DFT results

ThCu2Si2 in I4/mmm, (112) surface by r²SCAN => E_surf 1.50 J/m^2